AlGa₂Sb₃ (#119), under +1.5% shear between [110] and [001]
functional: PET-OMAD-S (machine-learned potential)
energy relative to the unstrained cell: 0.738 meV/atom
shear stress: 0.543 GPa

NiCo₅Ta₂Ti₂ (#99), +2% uniaxial deformation along [001], cell otherwise fixed
functional: GGA-PBEsol
density of states within about 0.2 eV of the Fermi level: 1.139 states/eV per atom
spin polarisation near the Fermi level: -2.39 %
largest spin moment on one atom: 1.070 μB
uniaxial stress, positive in tension: 5.464 GPa

InPdRb (#216), external pressure of 1.5 GPa
functional: GGA-PBE
density of states within about 0.2 eV of the Fermi level: 0.520 states/eV per atom
mean Fermi velocity: 4.320 10⁵ m/s

ZnCd₇Se₈ (#156)
functional: GGA-PBEsol
hole mass (harmonic mean over directions): 0.168 m_e

TaAlO₄ (#115)
functional: SevenNet-0 (machine-learned potential)
lowest optical phonon at the zone centre (negative if imaginary): -86.84 cm⁻¹

NbTiN₂ (#10)
functional: GGA-PBE
calculated band gap: 0.00 eV

ZrTi7N4 (Amm2)
functional: GGA-PBE
energy of formation: -1.28 eV per atom

6H-ZnS, (0001) plane strained biaxially by -1.5%
functional: GGA-PBE
mean electron mass: 0.17 electron masses
experiment: unstrained ZnS (phase not stated): electron mass = 0.28 m_e (at Γ)